DFT results

With r²SCAN+rVV10, we obtain for TcI3Br [P21/m] a ΔE<sub>f</sub> of -0.27 eV/atom.

Calculations on GeO<sub>5</sub>Sr<sub>3</sub> [P-43m] with r2SCAN yield a ΔE<sub>f</sub> of -2.72 eV/atom.

Calculations on gold(III) iodide (AuI<sub>3</sub>) [P-1] with r²SCAN+rVV10 yield a ΔE<sub>f</sub> of -0.04 eV/atom.

With r²SCAN+U, we obtain for NaNi<sub>2</sub>O<sub>4</sub> [Pc] a ΔE<sub>f</sub> of -1.15 eV/atom.